Simulation summary

| formula | space group | system | functional | remark | average volume per atom [Å3/atom] |
|---|---|---|---|---|---|
| Cu10AlIn | #189 | biaxially strained by -1% in the (0001) plane | r2SCAN meta-GGA | - | 12.3 |
| AgAu3Bi4O8 | #44 | - | DFT (PBEsol) | - | 17.6 |
| InGaSb2 | #156 | - | vdW-DF2 | - | 36.6 |
| Sb2Ir2O7 | #227 | - | DFT (PBEsol) | - | 11.9 |
| MnIr2 | Cmcm | - | r2SCAN meta-GGA | not the ground state; doubtful | 13.0 |
| PtNi2Cu2Al5 | #99 | - | vdW-DF-cx | - | 12.8 |
| hexagonal tricobalt nitride | - | non-spin-polarized | r2SCAN meta-GGA | - | 9.2 |
| Cu2HfP2 | #164 | biaxially strained by -0.5% in the (0001) plane | PET-OMAD-S (machine-learned potential) | - | 14.8 |